GaTaO$_4$ (gallium tantalum oxide) (space group Cmmm, orthorhombic), +2% [010] uniaxial strain | optB88-vdW | computed E$_g$ (direct): 1.988 eV
B$_2$NP (space group I$\bar{4}$2d, tetragonal) | WC | computed E$_g$ (direct): 2.253 eV